First-principles data

Formula	Symmetry	Case	Theory	Result
Sn3GeSi2N8	Pm	-3.6% biaxial strain in the (001) plane	GGA-PBEsol	longest distance from Sn to its first shell of neighbours 2.120 Å; strain normal to the (001) plane 3.119 %
tin monoxide	Cmc2₁, No. 36	at 2 GPa	PBE+D3(BJ)	longest distance from Sn to its first shell of neighbours 2.413 Å; change in volume -5.909 %
ZrTiSn2S8	C2/m	-2.4% biaxial strain in the (001) plane	r²SCAN	longest distance from Sn to its first shell of neighbours 2.594 Å; strain normal to the (001) plane 1.052 %
ordered Sn₀.₅Ge₀.₅O₂	Cmmm, No. 65	-	GGA-PBEsol	longest distance from Sn to its first shell of neighbours 2.080 Å
Sn₂CSi₅	Cmm2, No. 35	-0.75% uniaxial strain along [010]	r²SCAN	longest distance from Sn to its first shell of neighbours 2.544 Å; mean transverse strain 0.168 %
α-SnS	Pnma	-	rVV10	longest distance from Sn to its first shell of neighbours 2.710 Å
La₂IrSn₄	Amm2, No. 38	+3% biaxial strain in the (010) plane	GGA-PBEsol	longest distance from Sn to its first shell of neighbours 3.347 Å; strain normal to the (010) plane -2.474 %
CdSnGe₂O₇	C2, No. 5	-1.6% biaxial strain in the (001) plane	r²SCAN	longest distance from Sn to its first shell of neighbours 2.091 Å; strain normal to the (001) plane 1.682 %